Calculated properties

crystal; space group; case; theory; result
C3 Hf2 N1 V2; R3̄m; -; PBEsol; lowest zone-center optical phonon frequency (negative if imaginary) 94.94 1/cm
Zn6Te5O; I222; -; MACE-MPA-0 (machine-learned potential); lowest zone-center optical phonon frequency (negative if imaginary) 50.18 1/cm
Hf1 Si1 Ti1; P4/nmm; -; PET-MAD-S 1.6 (machine-learned potential); lowest zone-center optical phonon frequency (negative if imaginary) 94.00 1/cm
Ag1 Hf3 Mn2; P4/mmm; -; HSEsol; lowest zone-center optical phonon frequency (negative if imaginary) 73.70 1/cm
Cd1 Ge1 O4 Rb2; I4̄; -; MACE-MPA-0 (machine-learned potential); lowest zone-center optical phonon frequency (negative if imaginary) 53.51 1/cm
C₂H₆Cd; P2₁/c; at 2 GPa; PET-OMAD-S+D3(BJ) (machine-learned potential); lowest zone-center optical phonon frequency (negative if imaginary) 31.72 1/cm
AmI₃ (americium triiodide); P6₃/m; -; PBEsol; lowest zone-center optical phonon frequency (negative if imaginary) 36.47 1/cm
Rh1 Sc2 V3; R3̄m; -; HSE06; lowest zone-center optical phonon frequency (negative if imaginary) 44.24 1/cm
In3 Te2; R3̄m; -; PET-MAD-S 1.6 (machine-learned potential); lowest zone-center optical phonon frequency (negative if imaginary) 52.54 1/cm
Al1 Mg2 Zn1; Amm2; -; SOGGA; lowest zone-center optical phonon frequency (negative if imaginary) 99.14 1/cm
C2 N2 O6 S2; C2/c; at 3 GPa; r²SCAN+D3(BJ); lowest zone-center optical phonon frequency (negative if imaginary) 70.13 1/cm
Ga1 Mn4 N2 Zn1; P6̄m2; -; PET-OMat-S (machine-learned potential); lowest zone-center optical phonon frequency (negative if imaginary) 77.66 1/cm
Ba1 Br1 Ca1 Sb1; R3̄m; -; PBEsol; "lowest zone-center optical phonon frequency (negative if imaginary) 42.62 1/cm; one-third of the trace of the high-frequency dielectric tensor 5.895; mean long-wavelength refractive index 2.428; signed birefringence (n_ε − n_ω) -0.135"
C₁₈H₁₆N₂O₄; P1̄; at 4.5 GPa; rVV10; lowest zone-center optical phonon frequency (negative if imaginary) 78.93 1/cm
O6 Se2 Zr1; P3̄m1; -; MACE-MPA-0+D3(BJ) (machine-learned potential); lowest zone-center optical phonon frequency (negative if imaginary) -91.64 1/cm
Cu4 Ge1 La2 Sb3; P4̄m2; -; PBEsol; lowest zone-center optical phonon frequency (negative if imaginary) -36.09 1/cm
FrCsNaSb; P-3m1; -; PBEsol; lowest zone-center optical phonon frequency (negative if imaginary) 29.48 1/cm
Ga3 Sb1 Se6; P2₁/m; -; PET-OMat-S+D3(BJ) (machine-learned potential); lowest zone-center optical phonon frequency (negative if imaginary) -26.63 1/cm
Cr1 Na1 Te2; R3̄m; -; HSE06; lowest zone-center optical phonon frequency (negative if imaginary) -66.72 1/cm
Al1 Ni4 U1; F4̄3m; under biaxial strain of +1% in the (001) plane; MACE-MPA-0 (machine-learned potential); lowest zone-center optical phonon frequency (negative if imaginary) 48.97 1/cm
Hf1 Sn1 Te6 Zr1; P3m1; -; rev-vdW-DF2; lowest zone-center optical phonon frequency (negative if imaginary) 16.53 1/cm
YScGaN3; Imm2; -; PET-OMAD-S+D3(BJ) (machine-learned potential); lowest zone-center optical phonon frequency (negative if imaginary) -147.9 1/cm
LiSeAsS; Cm; -; GAM; "lowest zone-center optical phonon frequency (negative if imaginary) -51.42 1/cm; strong-absorption onset (α = 10 μm⁻¹) 0.930 eV; reflectance at 589 nm 26.11 %; refractive index at 589 nm 2.720; extinction coefficient at 589 nm 0.942; refractive index at 193 nm 2.271"
ZnSiO₃ (zinc metasilicate); Cmcm; -; SevenNet-l3i5 (machine-learned potential); lowest zone-center optical phonon frequency (negative if imaginary) 40.29 1/cm
Li1 Pd1 Pt1 Zn1; I4/mmm; -; PET-OMAD-S (machine-learned potential); lowest zone-center optical phonon frequency (negative if imaginary) 87.79 1/cm
Au1 Cl4 K5; C2/m; -; PET-OMAD-S+D3(BJ) (machine-learned potential); lowest zone-center optical phonon frequency (negative if imaginary) 41.48 1/cm
Cd3Hg3S2Te4; P3m1; -; r2SCAN; lowest zone-center optical phonon frequency (negative if imaginary) 15.47 1/cm
S; I4/mmm; at 3 GPa; optPBE-vdW; lowest zone-center optical phonon frequency (negative if imaginary) 191.3 1/cm
Ba1 Cd1 Ga2 Zn1; Imm2; -; PBEsol; lowest zone-center optical phonon frequency (negative if imaginary) 67.85 1/cm
Ag1 As1 Na2 S3 Se1; Cm; -; MACE-MPA-0 (machine-learned potential); lowest zone-center optical phonon frequency (negative if imaginary) 44.97 1/cm
CaZrO₃ (calcium zirconate); R3̄c; -; PBEsol; lowest zone-center optical phonon frequency (negative if imaginary) -139.0 1/cm
In3 Sc5; I4/mmm; -; MACE-MPA-0 (machine-learned potential); lowest zone-center optical phonon frequency (negative if imaginary) 83.30 1/cm